Simulation summary

| crystal | space group | functional | energy of formation [eV per atom] | measured |
|---|---|---|---|---|
| orthorhombic NaBa2BiH2 | #62 | r2SCAN meta-GGA | -0.70 | - |
| monoclinic Cs2FeO3 | #15 | r2SCAN meta-GGA | -1.60 | - |
| rhombohedral LiMgP | #166 | LAK | -0.86 | - |
| orthorhombic RbMn3O6 | #63 | r²SCAN+rVV10 | -2.12 | - |
| rhombohedral GaAl(BO3)2 | #148 | GGA-PBE | -2.39 | - |
| NiFe2F6 | P42/mnm | r²SCAN+U | -2.46 | - |
| orthorhombic ZrSi2 | #63 | GGA-PBE | -0.66 | formation enthalpy = -159.4 kJ/mol (orthorhombic, 298 K) |
| cubic GdRh3C | #221 | r2SCAN meta-GGA | -0.50 | - |